DFT results

[r²SCAN+rVV10] Li2BiAuSe3 (Cc, No. 9): ΔE_f = -0.72 eV per atom
[DFT-HSE06] Sr2VN3 (C2/c, No. 15): calculated direct gap E_g^dir = 2.59 eV
[DFT-HSE06] orthorhombic bismuth tantalate: total magnetic moment per atom = 0.00 μB/atom
[r²SCAN+rVV10] Ba2RhH4 (I4/mmm, No. 139): ΔE_f = -0.48 eV per atom
[PBEsol, of the electrons alone, at long wavelengths] cubic sodium thioantimonate: index of refraction = 2.255, birefringence δ = 0.000
[DFT-r2SCAN] Li4Au2InSn (I-42d, No. 122): ΔE_f = -0.54 eV per atom
[the Bethe-Salpeter equation (on r²SCAN's bands, from G0W0's gap)] Na3VO3Se (R3c, No. 161), gap: G0W0: calculated excitation energy of the lowest bright exciton (using the G0W0 quasiparticle gap) = 3.64 eV
[r²SCAN+rVV10] RbBaBr3 (R3c, No. 161): maximum electromechanical coupling coefficient k_t² = 0.2 %, largest e_33 over all crystal orientations = 0.04 C m⁻², highest e31,f of a substrate-clamped film = 0.09 C m⁻², highest thin-film figure of merit for energy harvesting (e31,f²/ε) = 0.2 GPa, d_h = 3.2 pC/N, minimum principal piezoelectric strain coefficient for a field along the polar axis = -3.9 pC/N
[TASK] barium zincate (P3_121, No. 152): calculated smallest vertical gap minus fundamental gap at the TASK level = 0.02 eV
[r²SCAN+rVV10, harmonic] In2Al2Si3O10 (Fdd2, No. 43): min. optical phonon freq. at Γ (DFT-r2SCAN, neg. if imag.) = 41 cm^-1, r2SCAN wavenumber of the highest optical mode at Γ excluding the non-analytical term = 1096 cm^-1, lowest cell-doubling phonon frequency (r2SCAN, negative if imaginary) = 13 cm^-1, r2SCAN imaginary soft-mode frequency (most negative value, 0 if none) = 0 cm^-1, phonon cutoff frequency from r2SCAN = 1123 cm^-1, phonon DOS centroid (r2SCAN) = 466 cm^-1
[r²SCAN, for the best-conducting or the mean polarisation] HfZrSe3 (C2/m, No. 12): first plasmon energy E_p (best-conducting or mean polarisation) = 19.79 eV
[r²SCAN+rVV10] Zn4In3N5F2 (I-4m2, No. 119): ΔE_f = -0.63 eV per atom
[r²SCAN+rVV10] Ga2Se2S (Cc, No. 9): volumetric mass density = 4.62 g/cm3, energy above the lowest-energy combination of other phases = 2 meV/atom, cohesive energy per atom = 3.64 eV per atom
[optB86b-vdW] ordered Ta0.5Nb0.5SeBr (Pmn2_1, No. 31): V/N = 22.2 Å³ per atom
[DFT-PBE] BaPdH3 (Pm-3m, No. 221): V/N = 12.7 Å³ per atom
[time-dependent LDA] MgHCl (Pnma, No. 62): position of the main maximum of −Im(1/ε) in TD-DFT = 17.9 eV
[DFT-PBEsol] NaBaFeH7 (Pmn2_1, No. 31): total magnetic moment per atom = 0.00 μB/atom
[r²SCAN, of the electrons alone] chalcopyrite copper gallium disulfide: index of refraction = 2.725, birefringence δ = 0.008; vs observed: refractive index = 2.67 (chalcopyrite), size of the birefringence = 0.0057 (ne < no)
[linear response in PBEsol] ordered Hf0.75Zr0.25N (Pm-3m, No. 221): electron-phonon mass enhancement parameter λ = 0.68
[DFT-r2SCAN] MgAu3 (P63/mmc): line resistivity at 8 nm linewidth and 300 K (square cross-section, r2SCAN) = 16.5 uOhm cm
[DFT-r2SCAN] half-Heusler ZrNiBi: total magnetic moment per atom = 0.00 μB/atom
[DFT-r2SCAN] TaNb4Te4 (I4/m, No. 87): total magnetic moment per atom = 0.00 μB/atom
[vdW-DF-cx] rhombohedral BiAlO3: ΔE_f = -2.23 eV per atom
[DFT-PBEsol] LiCu (R-3m, No. 166): bulk resistivity at room temperature = 6.3 uOhm cm